vdW-DF3-opt2 run on Ta8Nb3 (space group C2/m) finished: theoretical band gap = 0.0 eV
r2SCAN-L run on ordered PbS0.5Te0.5 (space group C2/m) (remark: doubtful: it includes the strain energy of another functional's geometry) finished: energy relative to the C2/m order = -15.58 meV/atom
DFT (PBEsol) run on Ru2HfVN4 (space group R3m) finished: density of states within about 0.2 eV of the Fermi level = 0.441 states/eV per atom, spin polarisation near the Fermi level = 81.94 %
DFT (PBEsol) run on LiLuNiSn (space group F-43m) finished: bulk modulus = 95 GPa